Ba8Mn8O23 (Amm2) / hybrid DFT (HSE06) / maximum magnitude of the atomic-sphere moment μ(Mn) 3.17 μB